{"compound": "HfTiMoN", "space_group": "P4/nmm, #129", "method": "r2SCAN", "average volume per atom [Å^3/atom]": 14.0}
{"compound": "Ba4PI4F", "space_group": "I222", "method": "HSE06", "calculated direct band gap [eV]": 1.94}
{"compound": "rhodochrosite (MnCO3)", "space_group": "R-3c", "method": "HSE06", "calculated energy band gap [eV]": 5.38}
{"compound": "ReMnSi", "space_group": "Pnma, #62", "method": "r2SCAN", "ρ [g/cm³]": 10.79, "cohesive energy per atom [eV per atom]": 5.41, "electronic density of states at the Fermi level N(EF) [per eV per atom]": 0.127}
{"compound": "ZrGa", "space_group": "I4_1/amd, #141", "method": "the RPA on formation and cohesion (on PBEsol's orbitals)", "remark": "from hcp Zr", "formation energy from exact exchange plus RPA correlation (EXX+RPA) [eV per atom]": -0.71}
{"compound": "Si2HBr", "space_group": "P3m1", "method": "optB86b-vdW", "E_exfol [meV Å⁻²]": 16.5}
{"compound": "Th2B2C3", "space_group": "Pnnm, #58", "method": "r2SCAN", "ρ [g/cm³]": 9.02, "ΔE vs. competing phases [meV/atom]": -23, "cohesive energy per atom [eV per atom]": 7.27, "electronic density of states at the Fermi level N(EF) [per eV per atom]": 0.18}
{"compound": "SrHfO3", "space_group": "Imma", "method": "r2SCAN", "heat of formation [eV per atom]": -3.65, "expt.": "SrHfO3 (Pnma): formation enthalpy -3.6969 eV/atom (298 K)"}
{"compound": "FeNiP", "space_group": "Pnma, #62", "method": "PBE", "maximum local moment m_max [Bohr magnetons]": 1.60, "magnetization [T]": 0.00, "spin polarization ratio at the Fermi energy (absolute value) [%]": 0.0, "energy advantage of parallel spin alignment over the best alternative arrangement [meV per magnetic atom]": -41}
{"compound": "CsVF3", "space_group": "P6_3/mmc, #194", "method": "r²SCAN+U", "calculated direct band gap [eV]": 3.14}
{"compound": "SmGaGe", "space_group": "I4_1md, #109", "method": "r2SCAN", "ρ [g/cm³]": 7.59, "ΔE vs. competing phases [meV/atom]": 13, "electronic density of states at the Fermi level N(EF) [per eV per atom]": 0.22}
{"compound": "FeAuF4", "space_group": "C2/m", "method": "PBE+U", "maximum local moment m_max [Bohr magnetons]": 3.97, "magnetization [T]": 0.00, "energy advantage of parallel spin alignment over the best alternative arrangement [meV per magnetic atom]": -132}